DFT results

PBE0-D3(BJ)//ωB97X-D3(BJ) gives the gas-phase ion-pair process e⁻ + HNO3 → NO2⁺ + OH⁻ + e⁻ (parent molecule: nitric acid) (remark: not checked against measurements) a thermochemical threshold energy at 0 K of 10.19 eV.